Calculated properties

Calculations on the gas-phase reaction SiH3I → SiH2 + HI with ωB97M-V//PBE0-D3(BJ) (remark: not checked against measurements; the saddle lies below the separated products) yield a one-step activation enthalpy at 298 K of 277.3 kJ/mol, a one-step Gibbs energy of the transition state relative to the reactants at 298 K and 1 bar of 269 kJ/mol, a one-step Gibbs energy of the transition state relative to the reactants at 500 K and 1 bar of 263 kJ/mol and a one-step Gibbs energy of the transition state relative to the reactants at 700 K and 1 bar of 257 kJ/mol.
Calculations on gas-phase silyl group transfer between Al(CH3)2Cl and SiH2Cl2 producing Al(SiHCl2)(CH3)2 and HCl with ωB97M-V//ωB97X-D3(BJ) (remark: not checked against measurements; the saddle lies below the separated products) yield a singlet TS enthalpy relative to isolated reactants (T = 298 K) of 168.3 kJ/mol.
Calculations on the gas-phase reaction Si(vinyl)(OMe)3 → SiH(OMe)3 + C2H2 with ωB97M-V//PBE0-D3(BJ) (remark: not checked against measurements) yield a one-step activation enthalpy at 298 K of 374.3 kJ/mol, a one-step Gibbs energy of the transition state relative to the reactants at 298 K and 1 bar of 379 kJ/mol, a one-step Gibbs energy of the transition state relative to the reactants at 500 K and 1 bar of 380 kJ/mol and a one-step Gibbs energy of the transition state relative to the reactants at 700 K and 1 bar of 379 kJ/mol.
With ωB97M-V//PBE0-D3(BJ), we obtain for the gas-phase reaction Al(N(CH3)2)2(dmap) → AlH(N(CH3)2)(dmap) + CH3NCH2 (dmap: 1-dimethylamino-2-propoxide) (remark: this method missed its lab check on main-group barriers) a ΔH‡(298 K), single step of 212.4 kJ/mol.